With HSE06+D3(BJ), we obtain for the Hf_Mo defect near the amorphous HfO2/1L MoS2 interface (3.0 Å into the monolayer MoS2 from interface 2, at a site bonded to 6 S) (remark: one site in one model; shallow levels aren't counted; a broken-symmetry spin state) an energetically favoured charge state with the Fermi level at the valence-band maximum of single-layer MoS2 of 1 e and a charge state with the lowest formation energy for EF at the CBM of ML MoS2 of -2 e.
With TASK, we obtain for the Mo_Al defect near the amorphous Al2O3/1L MoS2 interface (2.3 Å into the amorphous Al2O3 from interface 1, at a site bonded to 4 O) (remark: one site in one model; shallow levels aren't counted; includes a wider rearrangement of the stack) an energetically favoured charge state with the Fermi level at the valence-band maximum of single-layer MoS2 of 3 e and a charge state with the lowest formation energy for EF at the CBM of ML MoS2 of 1 e.